First-principles data

W0.75Cr0.25B (I4_1/amd), random-alloy phase / r2SCAN / energy of formation: -0.4 eV/atom
Cd4ZnTe5 (R3m), Te vacancy, under growth conditions most conducive to the defect, on the 3a site at (0, 0, 0.15) / r2SCAN+rVV10 with HSE06 band edges (remark: further charges may be stable) / formation energy with Fermi level in mid gap: 1.83 eV